DFT results

intermetallic Ti3Rh2In3 (P-62m) was studied in r2SCAN meta-GGA, where its formation energy from the elements equals -0.6 eV/atom.